Within PBE+D3, a neutral Te vacancy defect (site 5 of 6) in InSb3Te6 (space group Cm, No. 8) (30-atom supercell, elemental reference states) is found to have a defect formation energy of 1.5 eV. Within PET-OMat-S (machine-learned potential), a neutral Pb vacancy defect (next to 2 Se and 4 Te) in Pb2SeTe (space group P-1, No. 2) (24-atom supercell, elemental reference states) is found to have a defect formation energy of 1.7 eV. Within DFT-PBEsol, neutral interstitial H in C49 TiSi2 (Si-rich case, periodic cell with 30 atoms) is found to have a defect formation energy of 1.0 eV. A neutral F interstitial in SnSSe (space group P3m1) (24-atom cell, from the pure elements) was studied in r²SCAN+D3(BJ) (remark: doubtful: it includes the strain energy of another functional's geometry), where its defect formation energy equals -1.2 eV. A neutral O vacancy defect (site 1 of 3) in LiCr3O8 (space group Pnnm, No. 58) (48-atom supercell, elemental reference states) was studied in r²SCAN+rVV10 (remark: not the ground state; doubtful: it includes the strain energy of another functional's geometry), where its defect formation energy equals 4.1 eV. Within DFT-PBEsol, a neutral Mo vacancy defect in WMoO6 (space group P4mm, No. 99) (32-atom supercell, elemental reference states) is found to have a defect formation energy of 16.7 eV. A neutral Si vacancy defect (site 2 of 2) in NbSi2C3 (space group P3m1, No. 156) (24-atom supercell, elemental reference states) was studied in DFT-r2SCAN, where its defect formation energy equals 5.0 eV. A neutral Si self-interstitial in Ti3Ta3C4Si2 (space group P3m1, No. 156) (48-atom supercell, elemental reference states) was studied in DFT-r2SCAN (remark: doubtful: it includes the strain energy of another functional's geometry), where its defect formation energy equals 1.6 eV. Within DFT-PBEsol, a neutral Ga vacancy defect in ScCu2GaO4 (space group P-3m1, No. 164) (32-atom supercell, elemental reference states) is found to have a defect formation energy of 6.6 eV. A neutral Zr-on-V antisite in Zr2VN3 (space group P-3m1) (24-atom cell, from the pure elements) was studied in DFT-PBEsol (remark: doubtful), where its defect formation energy equals -1.4 eV. Neutral interstitial F in CeO2 (space group I41/amd, No. 141) (Ce-rich case, periodic cell with 30 atoms) was studied in r²SCAN+D3(BJ)-ATM (remark: doubtful: it includes the strain energy of another functional's geometry), where its defect formation energy equals -1.0 eV. Neutral antisite Sn on the Ge sublattice in Mg2SnGeO6 (space group R3, No. 146) (40-atom supercell, elemental reference states) was studied in DFT-r2SCAN (remark: doubtful: it includes the strain energy of another functional's geometry), where its defect formation energy equals -0.2 eV. Within DFT-r2SCAN, neutral antisite Ga on the Sc sublattice in ScGa3C3 (space group P63/mmc, No. 194) (56-atom supercell, elemental reference states) is found to have a defect formation energy of 4.7 eV. A neutral Sb vacancy defect in CaMn2Sb2 (space group P-3m1, No. 164) (biaxially strained by -2.4% in the (0001) plane (ordered-cell indices), supercell of 30 atoms, chemical potentials of the pure elements) was studied in DFT (LDA) (remark: doubtful: it includes the strain energy of another functional's geometry), where its defect formation energy equals 3.2 eV. A neutral Y vacancy defect in Y2InN3 (space group Immm, No. 71) (30-atom supercell, elemental reference states) was studied in MACE-MPA-0+D3(BJ) (machine-learned potential), where its defect formation energy equals 7.2 eV. A neutral P vacancy defect (site 4 of 6) in beta-RuP4 (P-rich case, periodic cell with 30 atoms) was studied in DFT-PBE, where its defect formation energy equals 3.2 eV. A neutral Hf vacancy defect in Hf2Zr3N5 (space group C2/m, No. 12) (30-atom supercell, elemental reference states) was studied in r²SCAN+SOC (remark: doubtful: it includes the strain energy of another functional's geometry), where its defect formation energy equals 2.0 eV. Within PBE+D3(BJ), a neutral Se vacancy defect in HfSSe (space group P-3m1, No. 164) (24-atom supercell, elemental reference states) (remark: doubtful) is found to have a defect formation energy of 3.6 eV. A neutral Sn vacancy defect (site 2 of 2) in Au3Ag3Sn2 (space group P-6m2, No. 187) (24-atom supercell, elemental reference states) was studied in PET-MAD-S 1.6 (machine-learned potential), where its defect formation energy equals 0.7 eV. A neutral Yb vacancy in YbC6 (space group P63/mmc) (56-atom cell, C-rich) was studied in RPBE (remark: doubtful: it includes the strain energy of another functional's geometry), where its defect formation energy equals -0.9 eV. A neutral Si vacancy defect in CsCl-type RuSi (Si-rich case, periodic cell with 32 atoms) was studied in PET-MAD-S 1.6 (machine-learned potential), where its defect formation energy equals 1.2 eV. Within DFT-PBEsol, a neutral Cu-on-Zn antisite in CuZnS2 (space group P3m1) (under +2% of biaxial strain in the (0001) plane, 36-atom cell, from the pure elements) is found to have a defect formation energy of 1.3 eV. Within optB88-vdW, neutral interstitial N in tetragonal HfH2 (H-rich case, periodic cell with 24 atoms) (remark: doubtful: it includes the strain energy of another functional's geometry) is found to have a defect formation energy of -0.5 eV. A neutral Mg vacancy defect in MgTi2O4 (space group I41/amd, No. 141) (28-atom supercell, elemental reference states) was studied in PW91 (remark: doubtful: it includes the strain energy of another functional's geometry), where its defect formation energy equals 1.5 eV. Within PET-OMat-S+D3(BJ) (machine-learned potential), a neutral H interstitial in defect chalcopyrite HgIn2Te4 (space group I-4) (35-atom cell, from the pure elements) is found to have a defect formation energy of 0.7 eV. Within DFT-r2SCAN, neutral antisite W on the Mo sublattice in WMoSi4 (space group Cmmm, No. 65) (36-atom supercell, elemental reference states) (remark: doubtful: it includes the strain energy of another functional's geometry) is found to have a defect formation energy of 0.5 eV. A neutral Sr vacancy defect (6-fold site) in α-Sr3P2O8 (52-atom supercell, elemental reference states) was studied in PBEsol+D3 (remark: doubtful: it includes the strain energy of another functional's geometry), where its defect formation energy equals 11.6 eV. A neutral P vacancy defect in AlB2N2P (space group Imm2, No. 44) (30-atom supercell, elemental reference states) was studied in revTPSS (remark: doubtful: it includes the strain energy of another functional's geometry), where its defect formation energy equals -1.3 eV. A neutral Se vacancy in CuZn2InSe4 (space group I-42m) (32-atom cell, from the pure elements) was studied in DFT-r2SCAN, where its defect formation energy equals 2.8 eV. Within DFT-PBE, neutral antisite As on the Al sublattice (site 2 of 2) in GaAl4As5 (space group Imm2, No. 44) (30-atom supercell, elemental reference states) is found to have a defect formation energy of 2.2 eV. A neutral Zr vacancy defect (site 1 of 2) in HfZr3O8 (space group I-42m, No. 121) (24-atom supercell, elemental reference states) was studied in PET-OMat-S (machine-learned potential), where its defect formation energy equals 16.0 eV. Within DFT (LDA), neutral antisite Ga on the P sublattice (site 2 of 2) in Ga2PAs (space group R3m, No. 160) (32-atom supercell, elemental reference states) (remark: doubtful: it includes the strain energy of another functional's geometry) is found to have a defect formation energy of 2.0 eV.